Computed values

Task: estimate the r2SCAN with HSE06 band edges result for Al on Y's site in YAl3N4 [Cm] (remark: Its formation energy is below zero at every Fermi level, so either the crystal takes up this defect in bulk, or a competing phase that would limit it isn't listed).
Answer: zero phonon line (electron capture at charge +1) 3.20 eV, relaxation energy (electron capture at charge +1) 0.77 eV, mean phonon energy (electron capture at charge +1) 69 meV, lower bound on the Huang Rhys factor (electron capture at charge +1) 11.2, classical barrier to nonradiative capture (electron capture at charge +1) 1.91 eV and emission peak if radiative (electron capture at charge +1) 2.43 eV

Q: What does r2SCAN with HSE06 band edges give for carbon incorporated on the oxygen sublattice in hexagonal dilithium peroxide [P63/mmc, #194] (remark: further charges may be stable)?
A: The zero phonon line (electron capture at charge +1) is 3.31 eV, the relaxation energy (electron capture at charge +1) is 1.72 eV, the mean phonon energy (electron capture at charge +1) is 108 meV, the lower bound on the Huang Rhys factor (electron capture at charge +1) is 15.9, the classical barrier to nonradiative capture (electron capture at charge +1) is 0.37 eV and the emission peak if radiative (electron capture at charge +1) is 1.59 eV.

Task: estimate the r2SCAN+rVV10 with HSE06 band edges result for interstitial Sb in YSbSe3 [P21/m] (remark: further charges may be stable).
Answer: zero phonon line (electron capture at charge +1) 0.68 eV and relaxation energy (electron capture at charge +1) 0.61 eV

Q: What does r2SCAN+rVV10 with HSE06 band edges give for tellurium incorporated on the antimony sublattice in RbSb2 [C2/m, #12] (lattice site 4i, frac. coords [0.43, 0, 0.18])?
A: The zero phonon line (hole capture at charge -1) is 0.45 eV, the relaxation energy (hole capture at charge -1) is 0.32 eV, the mean phonon energy (hole capture at charge -1) is 5 meV, the lower bound on the Huang Rhys factor (hole capture at charge -1) is 61.3 and the classical barrier to nonradiative capture (hole capture at charge -1) is 0.01 eV.